Q: What does r²SCAN give for the (20-21) surface plane of trigonal WAl2O6 in #162?
A: The specific surface energy is 1.67 J m-2.

Q: What does r²SCAN give for the (101) surface of Zr7Sn15TaMoO48 in P1 (remark: may be polar)?
A: The specific surface energy is 1.23 J m-2.